Calculated properties

Calculations on the reaction O-H* + Zr(NMe2)4 → O-Zr(NMe2)3* + HNMe2 (Zr(NMe2)4 = tetrakis(dimethylamido)zirconium) at a full inhibitor layer of bis(dimethylamino)dimethylsilane (bound by SiMe2(NMe2)2 + H* → SiC4H12N* + C2H7N; 2.1 per nm²), less one molecule per cell, on non-crystalline SiO2 with 4.1 surface OH groups per square nanometer (1.45 nm² surface unit cell) with ωB97M-V//r2SCAN+rVV10 (remark: not checked against measurements; one patch of a glass that a learned potential made; the reference layer relaxed to a lower form; the slab has a lower form) yield an energy of the adsorbed products relative to the separated reactants of -2.37 eV and an overall reaction energy, separated reactants to separated products of -1.55 eV.
With a mean-field microkinetic model on rev-vdW-DF2 (worse than guessing on published processes), we obtain for thermal ALD of MoSi2 on Si-terminated tetragonal MoSi2(112) from Mo(CO)6, then Si3H8 (doses: 10 Pa for 2 s then 100 Pa for 10 s, with 5 s purges) (remark: this model missed its lab check; the model has no sink for the precursor's carbon, so any that stays limits growth; saturation is unsure, as dense layers rebuild the surface; no growth of MoSi2; that may be false, as this functional puts deposition too far uphill; not yet steady) a net Mo atom uptake per ALD cycle at 300 °C of 0.00 atoms/nm², a net Si atom uptake per ALD cycle at 300 °C of 0.0084 atoms/nm², a net Mo atom uptake per ALD cycle at 400 °C of 0.0076 atoms/nm² and a net Si atom uptake per ALD cycle at 400 °C of 0.015 atoms/nm².
With r2SCAN ΔSCF, we obtain for a Ga atom (neighbours O at 1.83, 1.85, 1.94 and 2.15 Å; H at 1.67 Å; nearest metal Ga at 2.90 Å; 1.64 Å from the defect) at an O vacancy holding two H (charge 0; as two H on metals; the missing O was bonded to 4 Ga; nearest metals Ga at 1.6 Å, Ga at 2.1 Å, Ga at 2.3 Å, Ga at 2.3 Å and Ga at 3.2 Å) in amorphous indium gallium oxide with an atomic In:Ga ratio of 1:2 (remark: not checked against measurements; a learned potential made the glass) a XPS chemical shift ΔEb of the Ga 2p level relative to its mean in the defect-free film of -0.16 eV.
Calculations on an O atom (bonded to 3 In and 1 Zn; 3.27 Å from the defect) at interstitial H (charge -1; as a hydroxyl; nearest metals In at 2.6 Å, Zn at 2.6 Å, In at 2.6 Å, Zn at 2.7 Å and In at 2.9 Å) in amorphous indium zinc oxide with an atomic In:Zn ratio of 1:1 with LAK on r2SCAN geometries (remark: such values missed their lab check; a learned potential made the glass; it may ionize in a larger cell; metals trap two of the electrons, and in HSE06 such forms are almost never as stable as charge +1) yield an oxygen-17 quadrupolar coupling C_Q of -1.51 MHz.
With HSE06 on r2SCAN geometries, we obtain for an H atom (neighbours In at 1.77 Å (which has 4 O), In at 2.44 Å (5 O); nearest O at 2.47 and 2.50 Å) at an O vacancy holding one H (charge -1; as H on metal; the missing O was bonded to 1 In, 1 Ga and 2 Zn; nearest metals Ga at 1.7 Å, Zn at 1.9 Å, In at 2.4 Å, Zn at 2.5 Å and Ga at 3.5 Å) in amorphous InGaZnO4 (cooled at 3 K/ps) (remark: such values missed their lab check, which had only other elements; a learned potential made the glass; it may ionize in a larger cell; metals trap two of the electrons, and in HSE06 such forms are almost never as stable as charge +1) a ²H QCC (C_Q) of 0.058 MHz and a η (EFG) of 0.06.
Calculations on (cyclopentadienyl)tris(dimethylamido)hafnium adsorbed on a full inhibitor layer of diethyl sulfide (bound by Et2S → C2H5S* + C2H5*; 2.5 per nm²) on bare Ru(0001) surface (1.57 nm² surface unit cell) with rev-vdW-DF2//r2SCAN+rVV10 (remark: not checked against measurements) yield a non-dissociative adsorption energy (negative if bound) of -0.77 eV.
Calculations on planar-constrained hexagonal h-GaN with 16.7% of the cations replaced by Gd (epitaxial constraint: wurtzite-phase (0001), biaxial strain 0%, single quasirandom configuration, Ga40Gd8N48) with HSE06 on r2SCAN+rVV10 geometries (remark: this method missed its lab check; 4f levels left out) yield a computed bandgap (counting any defect levels) of 2.81 eV.
Calculations on Heusler Pd2ScAl (Fm-3m) with r2SCAN + Boltzmann transport with electron-phonon scattering (remark: this method missed its lab check on Hall coefficients for a constant mean free path; the lattice has imaginary phonons at 295 K in one or more functionals) yield an ordinary low-field Hall coefficient RH at 295 K (negative for electrons) of 1.76 ×10⁻¹⁰ m³/C and a μ_Hall (T = 295 K, e-ph scattering only) of 8.4 cm² V⁻¹ s⁻¹.